Simulation summary

formula  space group  system  functional  density of states within about 0.4 eV of the Fermi level [states/eV per atom]
orthorhombic Cu2GeSe3  Imm2  Ru substituting for Cu, 1 in 10  HSE06 hybrid DFT  0.126
Ir2NiCu2Al3  Cmm2  -  r2SCAN meta-GGA  0.487